Computed values

formula, space group, case, measured, theory, remark, E_surf [J/m²]
WMo2CrN4, P-3m1, "(11-20) surface, 5.6 Å film", -, r2SCAN meta-GGA, doubtful: it includes the strain energy of another functional's geometry, 2.50
ZrGeO4, I-4m2, "(100) surface, 3.9 Å film", -, DFT (PBE), -, 0.65
cubic Li2S (111), -, 16.5 Å thick layer, -, MACE-MPA-0+D3(BJ) (machine-learned potential), -, 0.64
Ca3Ag3P2As, P-62m, "(10-10) surface, 18.1 Å film", -, PBEsol+D3(BJ), doubtful: it includes the strain energy of another functional's geometry, 1.57
CoNi2Si6, Immm, "(100) surface, 5.6 Å film", -, r2SCAN meta-GGA, doubtful: it includes the strain energy of another functional's geometry, 1.69
hexagonal ReB2 (10-10), -, 5.0 Å thick layer, -, r2SCAN meta-GGA, doubtful: it includes the strain energy of another functional's geometry, 3.19
zincblende InN (110), -, 14.1 Å thick layer, -, DFT (PBEsol), -, 1.47
CoNiGeSi (100), #4, 9.2 Å thick layer, -, DFT (PBE), -, 1.12
ordered Sn0.5Ge0.5S (010), #8, 3.9 Å thick layer, -, DFT (PBEsol), -, 0.19
ordered CdS0.5Te0.5 (11-20), #160, 4.4 Å thick layer, -, DFT (PBE), -, 0.16
CeGa2Al2 (100), #139, 4.2 Å thick layer, -, DFT (PBE), -, 1.02
ordered PbS0.5Se0.5 (11-20), #166, 8.6 Å thick layer, -, PET-MAD-S 1.6 (machine-learned potential), -, 0.28
ε-FeSi, P213, "(001) surface, 6.6 Å film", -, MACE-MPA-0 (machine-learned potential), -, 2.13
FeCoNi, P3m1, "(11-20) surface, 4.9 Å film", -, DFT-LDA, doubtful: it includes the strain energy of another functional's geometry, 3.25
Ta2NbGe3Si3 (001), #5, 13.4 Å thick layer, -, DFT-LDA, doubtful: it includes the strain energy of another functional's geometry, 2.46
CSi3 (11-20), #160, 9.9 Å thick layer, -, DFT (PBEsol), -, 0.97
zincblende CdO (110), -, 10.7 Å thick layer, "CdO (Fm-3m): mean surface energy 0.5 J/m² (rough surface enthalpy from heat of dissolution of powder, heat of solution calorimetry)", DFT (PBEsol), -, 0.81
Nb2AlC MAX phase (10-10), -, 10.8 Å thick layer, -, r2SCAN meta-GGA, doubtful: it includes the strain energy of another functional's geometry, 2.98
HfTiMo2Si4, C2/m, "(100) surface, 18.8 Å film", -, DFT (PBEsol), -, 2.46
antifluorite Mg2Ge (311), -, 9.6 Å thick layer, -, PBEsol+D3(BJ), -, 1.53
VSe, P63/mmc, "(11-20) surface, 3.6 Å film", -, r²SCAN+rVV10, not the ground state; doubtful: it includes the strain energy of another functional's geometry, 0.64
Al, Fm-3m, "(001) surface, 8.0 Å film", Al (Fm-3m): mean surface energy 0.98 J/m², DFT-LDA, -, 1.12
LiHg3 (0001), #194, 7.2 Å thick layer, -, r2SCAN meta-GGA, -, 0.46
BaAg2TiSe4, I222, "(010) surface, 7.5 Å film", -, DFT (PBEsol), -, 0.16
HfTaSi2 (11-20), #166, 3.7 Å thick layer, -, DFT (PBEsol), -, 1.97
Ga2AlSb3 (11-20), #156, 8.6 Å thick layer, -, DFT (PBE), doubtful: it includes the strain energy of another functional's geometry, 0.46
Na3Ag2Cl5, Immm, "(010) surface, 8.3 Å film", -, DFT (PBEsol), -, 0.18
PdTe2 (10-10), #164, 14.0 Å thick layer, -, SevenNet-0 (machine-learned potential), -, 0.16
Sc2InN3 (100), #11, 5.5 Å thick layer, -, DFT (PBEsol), -, 2.43
Cd6Te5Se, P31m, "(10-10) surface, 20.8 Å film", -, SCAN, doubtful: it includes the strain energy of another functional's geometry, 0.24
PtNiGe2 (010), #26, 18.2 Å thick layer, -, r²SCAN+rVV10, doubtful: it includes the strain energy of another functional's geometry, 2.06
Sr2PdO3, Immm, "(010) surface, 4.0 Å film", -, r2SCAN meta-GGA, -, 1.09